First-principles data

Q: What does r2SCAN molecular dynamics give for the recoil ejection of Mg from the surface of adsorbate-free MgO(100) (25° off-normal (outward) kick at a random open azimuth to the Mg with 5 Mg-O bonds to the surface, height 0.04 Å below the highest atom, 16.2 eV, one trajectory, 1.41 nm² cell, 0 K)?
A: The Mg kinetic energy perpendicular to the surface at 49.93 fs is 2.19 eV, the Mg kinetic energy perpendicular to the surface at 64.07 fs is 1.29 eV, the Mg kinetic energy perpendicular to the surface at 80.22 fs is 0.80 eV and the Mg kinetic energy perpendicular to the surface at 102.54 fs is 0.55 eV.